DFT results

According to scalar-relativistic r2SCAN, an isolated neutral V–Br atom pair (lowest electronic state found, spin-unrestricted) (remark: spin-contaminated, so the true ground state's may differ) has an excess of α over β electrons at an interatomic distance of 1.3 Å of 0.00, an excess of α over β electrons at an interatomic distance of 1.4 Å of 0.00 and an excess of α over β electrons at an interatomic distance of 1.5 Å of 0.00.